Calculated properties

Formula; Space group; Method; Remark; Energy of mixing from MgZn2O3 and MgCd2O3 in the Cm structure [meV/atom]
MgZnCdO₃; Cm, No. 8; PBEsol; doubtful: it includes the strain energy of another functional's geometry; -0.863